First-principles data

HCl-covered Cu2O(111) (0.8 HCl/nm², initially bare), 1.24 nm² cell by r²SCAN+rVV10 (remark: a rebuilt layer, which a real surface needn't reach; its electronic state is in doubt) => mean Bader charge (added H bonded to 1 O) 0.58 e, mean H-O bond length (added H bonded to 1 O) 0.965 Å
SiH2I2 + CH3CH(CH3)OH → SiHI2OCH(CH3)2 + H2 (gas-phase protonolysis) by CCSD(T)//ωB97X-D3(BJ) => reaction enthalpy at 298 K -106.5 kJ/mol
amorphous MgAl2O4, one H2 molecule by r²SCAN+rVV10 (remark: not checked against measurements; a learned potential made the glass) => solution energy at the lowest site (from the free gas, negative if bound, median over 5 cells) 0.12 eV, solution energy at the lowest site with zero-point energy (from the free gas, negative if bound, median over 5 cells) 0.26 eV
fluorinated α-Al2O3(1-102), with 8.2 terminal F and 8.2 bridging F per nm², band of the skeletal bend at Al bonded to three F and three O (mixed with the motion of the slab's own bonds; Al-F stretch of F bonded to three Al; 2 modes per cell), 1.2 nm² cell by DFT-PBEsol (remark: not checked against measurements; less sure, as it couples to atoms that were held) => infrared intensity (per cell, field normal to the surface) 0.0 km/mol
bare β-Si3N4(10-10), recoil ejection of N from the surface, kick along the outward normal to the N atom, which has 3 N-Si bonds to the surface and lies 0.02 Å below the highest atom, 1.32 nm² cell at 0 K by PBEsol on r²SCAN geometries (remark: not checked against measurements) => frozen-atom removal energy (to take neutral N far away with every atom frozen) 10.19 eV
interstitial K in amorphous Ta50N32O18, relaxed from the largest voids, mean over sites by DFT-r2SCAN (remark: a learned potential made the glass) => Bader charge of K (at rest) 0.79 e, Bader volume of K (at rest) 15.9 Å³, magnetic moment of K (at rest) 0 μB, distance from K to its nearest atom (at rest) 2.49 Å
amorphous mixed oxide of indium, gallium and zinc in the atomic proportions 3:2:1, O atom (bonded to 1 In, 1 Ga and 1 Zn; 2.63 Å from the defect) at an O vacancy holding one H (charge +1; as H on metal; the missing O was bonded to 1 In and 2 Ga; nearest metals Ga at 1.7 Å, Ga at 2.1 Å, In at 2.5 Å, Ga at 3.0 Å and Zn at 3.6 Å) by LAK on r²SCAN geometries (remark: such values missed their lab check; a learned potential made the glass) => quadrupole coupling C_Q of ¹⁷O 5.62 MHz
free-standing (201) slab of antipolar orthorhombic (Pbca) HfO2 with 8 cation layers, indexed on a 10.0 × 5.2 × 5.0 Å cell, with 3 H2O taken up on each face per 74 Å² cell by r²SCAN+rVV10 (remark: not checked against measurements; sensitive to the arrangement of H; the k-mesh can miss a band edge) => ionisation energy (face with the higher vacuum level) 7.14 eV, ionisation energy (face with the lower vacuum level) 6.77 eV, electron affinity (face with the higher vacuum level) 2.40 eV, electron affinity (face with the lower vacuum level) 2.03 eV, theoretical band gap (counting any surface states) 4.74 eV
single Mg atom on a pristine 2D InSe sheet, one monolayer thick and freestanding by HSE06+rVV10 on r²SCAN+rVV10 geometries (remark: the same calculation in r2SCAN+rVV10 missed its lab check; may not be converged; a lower state that displaces an atom of the sheet isn't counted) => binding energy (at its deepest site, against the free atom, positive if bound) 0.34 eV
H-decorated O vacancy near the interface of amorphous HfO2 on amorphous Al2O3, 0.9 Å into the amorphous HfO2 from interface 1 by HISS (remark: one site in one model; not checked against measurements) => binding energy (positive if bound) relative to a free H atom (charge 0 before and after) 2.27 eV
the transition state of the gas-phase protolysis BCl2I + HI → BClI2 + HCl, singlet path by ωB97X-D3(BJ) => H-Cl distance (forming bond) 1.58 Å, H-Cl Mayer bond order (forming bond) 0.42
amorphous In-Ga-Zn oxide (In:Ga:Zn = 1:1:2), O atom (bonded to 1 In, 1 Ga and 1 Zn; to 1 In, 1 Ga and 2 Zn without the defect; 3.36 Å from the defect) at interstitial H (charge -1; as H on metal; nearest metals Zn at 1.6 Å, Ga at 1.8 Å, Zn at 2.9 Å, Ga at 3.0 Å and Ga at 3.3 Å) by DFT-r2SCAN (remark: such values missed their lab check; a learned potential made the glass; usually not the lowest form at this charge; includes a lasting rearrangement of the glass) => quadrupole coupling C_Q of ¹⁷O 4.13 MHz, field-gradient asymmetry η 0.36
GaN, Cd_Ga–Al_Ga pair, charge 0, spin 1/2, about Cs symmetry, nucleus: Ga with 4 N at 1.94 to 1.95 Å, 3.52 Å from the atom with the most spin by DD-PBE0 on HSE06 geometries => quadrupole coupling eQVzz/h of ⁶⁹Ga -1.74 MHz, net spin on the atom (in its Voronoi cell) -0.002 electrons
IrCl(CO)3 adsorbed on Ir(111) precovered with 15.5 Zn per nm², 1.03 nm² cell by rev-vdW-DF2 (remark: it may split as it lands) => shortest bond from adsorbate Ir to surface Zn 2.78 Å, shortest bond from adsorbate Cl to surface Zn 2.41 Å, longest Ir-C bond length within the adsorbate 1.93 Å, longest C-O bond length within the adsorbate 1.16 Å, Ir-Cl bond length within the adsorbate 2.48 Å
Br-terminated Si(100)-(2×1) (one Br per dimer atom), one impact of a neutral 25 eV Kr atom, incident along the normal, on a line that passes 0.93 Å from Br 2.1 Å above the top and 0.70 Å from Si at the top, slab at 0 K, at the moment of the greatest force on the projectile by r²SCAN+rVV10 on r²SCAN geometries (remark: not checked against measurements; one trajectory, not a mean) => potential energy (relative to the slab at rest and the projectile far away) 10.60 eV
gaseous Se(NEt2)(OH), name: (diethylamido)(hydroxo)selenium by ωB97M-V without VV10//ωB97X-D3(BJ) => dipole moment 1.97 D
Hf0.75Zr0.25O2 + 3.12 at.% Ba (cation basis), orthorhombic Pbca, antipolar, with 1.56% of O sites empty to balance the dopant charge, stress-free, one quasi-random Hf23Zr8BaO63 cell by HSE06 on r²SCAN+rVV10 geometries (remark: not checked against measurements) => theoretical band gap (counting any defect levels) 5.65 eV
(101)-oriented α-cristobalite SiO2 with 2.4 O–TMS and 2.4 OH surface groups per 100 Å², band of the rock of CH3 bonded to Si (mixed with the antisymmetric Si-C stretch of CH3 bonded to Si; motion of the slab's own bonds; the 3rd highest in wavenumber of 3 such; 9 modes per cell), 1.6 nm² cell by r²SCAN+rVV10 (remark: such values missed their lab check in r2SCAN+rVV10; one of several forms of this termination; less sure, as it couples to atoms that were held) => harmonic wavenumber (intensity-weighted mean) 679 cm-1, harmonic wavenumber with D in place of H 529 cm-1
HBr/NiO(100), clean surface, coverage 0.73 per nm², reacted: split into Br (on Ni) and H (on O), 1 Br-H bond opened by r²SCAN+rVV10 (remark: no Hubbard U) => shortest bond from adsorbate Br to surface Ni 2.44 Å, shortest bond from adsorbate H to surface O 1.00 Å, shortest hydrogen bond (O-H···Br, from the surface's H to the acceptor) 2.15 Å
amorphous-phase In2O3, O atom (neighbours In at 2.09 Å (which has 6 O), In at 2.12 Å (6 O), In at 2.19 Å (5 O); 3.82 Å from the defect) at interstitial H (charge -1; as H on metal; nearest metals In at 1.9 Å, In at 2.1 Å, In at 2.9 Å, In at 3.3 Å and In at 3.4 Å) by LAK ΔSCF on r²SCAN geometries (remark: not checked against measurements; a learned potential made the glass; usually not the lowest form at this charge; without the cell's charged background, about 0.2 eV higher per unit of positive charge) => core-level O 1s binding-energy shift (relative to its element's mean in the defect-free film) -0.67 eV
Y-doped tetragonal (P42/nmc) HfO2 with Y on 12.5% of cation sites and compensating vacancies on 3.12% of O sites, clamped to the polar phase's (001) plane at -2% biaxial strain, in its own lowest orientation, one quasi-random Hf28Y4O62 cell by DFT-PBEsol (remark: not checked against measurements; the tetragonal cell is distorted, and is tetragonal only on average) => mean optical permittivity 5.03
CdF2(111), reaction Cd* + 2 F* + 2 HBr(g) → Cd vacancy + CdBr2(g) + 2 HF(g) at a top Cd atom (originally bonded to 7 F), 1.50 nm² cell by r²SCAN+rVV10 (remark: this method missed its lab check on which materials etch) => overall reaction energy per atom removed 2.63 eV
single Ta adatom on diamond(111) with one H on each top C atom by transition-state theory on r²SCAN+rVV10 (remark: this method missed its lab check on barriers; the prefactor is assumed, and may be tenfold off; only a scale, as the barrier is under 3 kT) => rate per path of hopping in the easiest direction (25 °C) 1.5e+12 s⁻¹, rate per path of hopping in the easiest direction (100 °C) 2.5e+12 s⁻¹, rate per path of hopping in the easiest direction (250 °C) 4.8e+12 s⁻¹, rate per path of hopping in the easiest direction (400 °C) 7.4e+12 s⁻¹
exchange equilibrium [WO4]^2- + C4H6O5 <=> [WO2(C4H3O5)(OH)]^2- + H2O in aqueous medium, ligand, in any protonation state: L-malate by ωB97M-V/SMD//B3LYP-D4 with 12 explicit outer waters plus a DLPNO-CCSD(T) correction found without them (remark: not checked against measurements, and ωB97M-V/SMD's mean absolute error on binding constants is 2.5 log units) => log10 of the equilibrium constant at 25 °C 6.6